We ran DFT (r2SCAN) on Mg-for-Si substitution at the (011) twin interface in MnP-type NiSi (1 solute atom per 0.66 nm²) (remark: not checked against measurements) and found that its Rice-Wang change in the work of separation per solute atom (negative if embrittling) (solute at its most stable site on either fracture surface) is -0.89 eV, its change in the work of separation per area (solute at its most stable site on either fracture surface) is -0.21 J/m² and its free-surface segregation energy from a substitutional site in bulk NiSi (negative if bound) (solute at its most stable site on either fracture surface) is -0.80 eV.
When diffusion of interstitial He in hafnium nitride (Fm3̄m) (He surrounded by 2 Hf and 2 N at the rate-determining saddle point for three-dimensional diffusion) is calculated with DFT (r2SCAN), the Bader charge of He is -0.11 e and the Bader volume of He is 3.4 Å³.
We ran LAK on r2SCAN geometries on an O atom (bonded to 2 In and 1 Ga; to 3 In and 1 Ga without the defect; 2.87 Å from the defect) at an O vacancy with one H 4.6 Å away (charge +1; as H on metal; the missing O was bonded to 1 In and 3 Zn; the metals nearest to the vacant site are Zn at 1.9 Å, Zn at 2.3 Å, In at 2.6 Å, Zn at 2.9 Å and Ga at 3.2 Å) in amorphous InGaZnO4 (cooled at 270 K/ps) (remark: such values missed their lab check; a learned potential made the glass; includes a lasting rearrangement of the glass) and found that its quadrupole coupling C_Q of ¹⁷O is 5.06 MHz.
We ran harmonic transition-state theory on rev-vdW-DF2 on the reaction Si2H6* + Cl* → SiH3SiH2* + HCl* on Si/Ti-terminated C54-TiSi2(131) (axes a < b < c) (remark: this method missed its lab check on barriers; only an estimate, as no saddle converged; a reactant or product has no intact minimum) and found that its log10 of the forward rate constant in s⁻¹ (200 °C, per site at unit coverages) is -9.6, its log10 of the forward rate constant in s⁻¹ (300 °C, per site at unit coverages) is -5.6 and its log10 of the forward rate constant in s⁻¹ (400 °C, per site at unit coverages) is -2.7.
We ran DFT (PBEsol) on a single copper adatom at a close-packed step of Pd(100) (remark: the same calculation in r2SCAN+rVV10 missed its lab check on barriers) and found that its hopping barrier on the upper terrace is 0.768 eV, its hopping barrier along the step's foot is 0.523 eV, its barrier for descending the step by a hop, from its upper edge is 0.954 eV, its Ehrlich-Schwoebel barrier by a hop (descent saddle less terrace saddle) is 0.232 eV, its barrier for descending the step by exchange, from its upper edge is 0.807 eV and its Ehrlich-Schwoebel barrier by exchange (descent saddle less terrace saddle) is 0.086 eV.
We ran hybrid DFT (HSE06) on a Zn–Li defect pair (Zn_Ga–Li_Ga) in monoclinic gallium oxide (minimum-energy configuration at every charge state) (remark: the pair may not be bound; the supercell may bias an open shell's anisotropy; not checked against measurements) and found that its lowest principal value of the elastic dipole (positive if it expands the crystal) (charge -2, Fermi level at the valence band top) is 6.1 eV, its middle principal value of the elastic dipole (positive if it expands the crystal) (charge -2, Fermi level at the valence band top) is 7.8 eV and its highest principal value of the elastic dipole (positive if it expands the crystal) (charge -2, Fermi level at the valence band top) is 8.4 eV.
We ran r2SCAN+rVV10 on the etch step (*Ge)2GeBr2 → the surface without it + GeBr2(g) (GeBr2 leaving; once the site has reacted with 1 HBr) on Ge(111) surface with each topmost Ge atom bonded to one Br atom (supercell cross-section 1.25 nm²) (remark: includes the strain of a crowded layer) and found that its zero-point correction to the activation barrier is -0.04 eV.
We ran DFT (PBEsol) on randomly placed Ta atoms on Al sites in aluminum (Fm3̄m) (concentration of 12.0 per 100 host sites) and found that its density of states at the Fermi level is 0.45 states/(eV atom).